Simulation summary

hybrid DFT (HSE06) gives LiPd2Cu9 [P-3m1] a theoretical band gap of 0.00 eV. DFT-PBEsol predicts that ScTiAl6 [P-6m2] has a DOS within ~0.2 eV of EF of 0.449 states/eV per atom. DFT (r2SCAN) gives hexagonal LiBrF₂ [P6₃/mmc] a minimum optical phonon frequency ω_min at the Γ point (imaginary modes negative) of -72.15 cm⁻¹. hybrid DFT (HSE06) gives orthorhombic Si₂CSn [Fmm2] ((010) in-plane biaxial strain of -1.5%) a V/N of 18.1 Å³ per atom. hybrid DFT (HSE06) predicts that tetragonal Rh₂CuAl [P4mm] has a DOS within ~0.2 eV of EF of 0.495 states/eV per atom and a mean magnitude of the group velocity on the Fermi surface of 4.985 10⁵ m/s. MACE-MPA-0 (machine-learned potential) gives rhombohedral SrAlGaB₂O₇ [R3] ((0001) in-plane biaxial strain of -1.5%) a V/N of 14.5 Å³ per atom. hybrid DFT (HSE06) gives YTiCu [P4/nmm] (on the lattice of YScCu) a theoretical band gap of 0.00 eV. rev-vdW-DF2 predicts that orthorhombic SiSe2 [Ibam] (at 0.5 GPa) has a minimum optical phonon frequency ω_min at the Γ point (imaginary modes negative) of 60.28 cm⁻¹, a lattice thermal conductivity (κxx + κyy + κzz)/3 at 300 K of 4.994 W/mK and a direction-averaged lattice contribution to the thermal conductivity at 300 K with every element isotopically pure of 5.222 W/mK. AM05+SOC predicts that MgZn2Ir [Fm-3m] has a DOS within ~0.2 eV of EF of 0.380 states/eV per atom and a mean magnitude of the group velocity on the Fermi surface of 7.723 10⁵ m/s. SCAN gives orthorhombic aluminum niobate [Cmmm] (uniaxially strained by +1.5% along [100]) a V/N of 10.4 Å³ per atom. DFT (r2SCAN) predicts that Li2BaCaSbAs [C2/m] has a V/N of 25.8 Å³ per atom. hybrid DFT (HSE06) gives orthorhombic CrIr₂ [Fmmm] a DOS within ~0.4 eV of EF of 0.646 states/eV per atom and an ω_max(Γ) of the simulation cell of 293.4 cm⁻¹.